Computed values

Formula & Space group & Method & Result \\
\hline
Np$_4$Se$_7$S$_3$ & Pm, #6 & r2SCAN+rVV10 & largest atomic moment 3.51 μB; magnetisation 0.52 T; size of the spin polarisation at Fermi level 82 %; lead of parallel spins over the best other order 9 meV per magnetic atom \\
NaBe(SO$_4$)(OH) & P2$_1$/c, #14 & r2SCAN+rVV10 & magnetic moment 0.00 μB per atom \\
Si7B6O23 & R3 & r²SCAN & volume 14.2 Å³ per atom \\
BaAlSiN$_3$ & Cc, #9 & r²SCAN & shear modulus 113 GPa; Young's modulus 276 GPa \\